DFT results

r²SCAN run on FeSi-type RuSi (211) surface (P2_13, cubic) (remark: may be polar) finished: E_surf = 2.51 J m⁻²
r²SCAN run on ZnSnSiO5 (P21/m), (001) surface finished: E_surf = 1.19 J m⁻²
r²SCAN run on Na2MgSiSe4 (011) surface (C2, monoclinic) finished: E_surf = 0.33 J m⁻²
r²SCAN run on intermetallic V4Mo3Tc (121) surface (Pmmm, orthorhombic) finished: E_surf = 2.94 J m⁻²